r2SCAN0 run on SrCa3Ge2O8 [#6], constrained to the SrCa3Sn2O8 lattice finished: calculated minimum direct band gap = 5.160 eV